Calculated properties

crystal & symmetry & system & method & remark & result \\
\hline
ScAl7N8 & Cm & Sn on Al's site, an ordered alloy, on the 2a site with 4 N neighbours at a mean 1.91 Å & DD-RSH-CAM & - & d$_{min}$(Sn–N), q = +1 2.01 Å; Sn off-site displacement, q = +1 0.03 Å; d$_{min}$(Sn–N), q = -1 2.11 Å; Sn off-site displacement, q = -1 0.24 Å; d$_{min}$(Sn–N), q = -2 2.26 Å; Sn off-site displacement, q = -2 0.24 Å \\
yttrium aluminum nitride (YAl$_{3}$N$_{4}$) & Cm & Sn atom occupying an Al lattice site (Sn$_{\mathrm{Al}}$), ordered alloy, Wyckoff position 2a, coordinated by 4 N at an average distance of 1.96 Å & DFT-r2SCAN & this charge state isn't settled & d$_{min}$(Sn–N), q = 0 2.13 Å; Sn off-site displacement, q = 0 0.08 Å; d$_{min}$(Sn–N), q = -1 2.18 Å; Sn off-site displacement, q = -1 0.15 Å \\
indium aluminum nitride (InAl$_{7}$N$_{8}$) & Cm & Sn atom occupying an In lattice site (Sn$_{\mathrm{In}}$), alloy with an ordered atomic arrangement & DD-RSH-CAM & - & d$_{min}$(Sn–N), q = +1 2.01 Å; Sn off-site displacement, q = +1 0.01 Å; d$_{min}$(Sn–N), q = -1 2.11 Å; Sn off-site displacement, q = -1 0.07 Å \\
β-silicon nitride & - & Sn atom occupying a Si lattice site (Sn$_{\mathrm{Si}}$) & DFT-HSE06 & - & d$_{min}$(Sn–N), q = 0 1.96 Å; Sn off-site displacement, q = 0 0.08 Å; d$_{min}$(Sn–N), q = -2 2.11 Å; Sn off-site displacement, q = -2 1.80 Å \\